Calculated properties

## (0001) BaBeSi surface (P6₃/mmc)
GGA-PBE results
specific surface energy: 0.80 J m⁻²

## Te–Al in 3 µm of silicon, doped to 1.2e15 cm⁻³
drift-diffusion with capture rates from HSE06-corrected PBE levels and PBE couplings results
log₁₀ of the current density under dark conditions: -21.6 A/cm²

## Ra₅Cl₂F₈ (P3m1)
r²SCAN results
formation enthalpy: -3.81 eV per atom

## LaRhP (I4₁md)
r²SCAN+rVV10 results
calculated bandgap energy: 0.00 eV
experimental value: band gap = 0 eV (a metal, no gap)

## KCuTe (P6̄m2)
r²SCAN+rVV10 results
density ρ: 4.53 g/cm^3
decomposition energy (negative if stable): 10 meV atom⁻¹
cohesive energy: 3.20 eV per atom

## Lu₂OF₄ (Pmma)
r²SCAN results
net magnetization: 0.00 μB per atom

## Si: the Si(001) surface with 1 Cl, 1 Ge and 3 Si added, structure c5bc70
PBEsol results
E_rel (start = 0): -1.55 eV

## CeP2 (P21/c), (10-2) surface
r²SCAN+rVV10 results
specific surface energy: 0.97 J m⁻²

## Ba₂RhTaO₆ (P3̄m1)
r²SCAN results
formation enthalpy: -2.61 eV per atom

## TlAcTe₂ (Fm3̄m)
r²SCAN+rVV10 results
calculated E_g (direct): 1.57 eV

## NbOCl₂F (Cmcm)
HSE results
calculated E_g (direct): 2.68 eV

## BaRuGe3 (I4mm)
r²SCAN results
net magnetization: 0.00 μB per atom